[r²SCAN+rVV10] CsRb2Au3Sb2 [No. 166]: second-order elastic constant C11 = 32.4 GPa, second-order elastic constant C12 = 13.5 GPa, second-order elastic constant C13 = 16.5 GPa, second-order elastic constant C33 = 46.1 GPa, second-order elastic constant C44 = 12.6 GPa, second-order elastic constant C14 = -4.2 GPa